DFT results

Formula, Space group, Case, Functional, Result, experiment
AlNiTe2, "P-3m1, #164", -, r2SCAN+rVV10, volume per atom 25.8 Å3/atom, -
RuLa3SbSiO2Br, "P4/nmm, #129", -, r2SCAN+rVV10, ΔHf -2.36 eV/atom, -
BaTi3O7, C2/m, -, r²SCAN, D_calc 4.90 g/cm³; cohesive energy Ec 6.63 eV/atom, BaTi3O7 (phase not stated): density 4.7 g/cm³ (given as specific gravity)
AlMg17Te18, "P2/m, #10", Na_Mg defect, "derived from HSE06, and from the study of a defect (r2SCAN, against HSE06's band edges)", energy separation between the dopant's acceptor level and the closer band edge 1.02 eV, -
Nb2Cu3O8, "P-1, #2", -, r²SCAN, volume per atom 11.5 Å3/atom, -
Sc2BaSe4, "Pnma, #62", -, r²SCAN, D_calc 4.96 g/cm³; signed distance to the hull of all other phases (positive above) -37 meV/atom; cohesive energy Ec 5.01 eV/atom, -
AlZn2Hf, "P4/mmm, #123", "(111) face, sites: 2", "RPA, on RPBE's structures", ΔE_ads of CO at the RPA level -1.23 eV, -
TcMo3Nb3, "Pnma, #62", -, r²SCAN, B0 240 GPa, -
CrAg3F6, "C2/c, #15", -, HSE, theoretical min. direct gap 3.08 eV, -
Zr2Si3S, "Cmcm, #63", -, r²SCAN, volume per atom 17.0 Å3/atom, -
PbSn4O10, P42/mnm, -, r2SCAN+rVV10, G 87 GPa; tensile modulus 228 GPa, -
ZnY2Se4, "P63mc, #186", -, r²SCAN, net magnetization 0.00 μB/atom, -